DFT results

Ag2 Be1 S4 Si1 (I4̄2m) by MACE-MPA-0 (machine-learned potential) => shear modulus (Hill average) 23.02 GPa, Young's modulus (Hill average) 61.71 GPa, elastic constant C11 79.60 GPa, elastic constant C12 53.04 GPa, elastic constant C13 54.38 GPa, elastic constant C33 102.5 GPa
HfTaAsP (P$\bar{6}$m2) by MACE-MPA-0 (machine-learned potential) => shear modulus (Hill average) 77.79 GPa, Young's modulus (Hill average) 197.4 GPa, elastic constant C11 197.8 GPa, elastic constant C12 82.38 GPa, elastic constant C13 124.7 GPa, elastic constant C33 260.2 GPa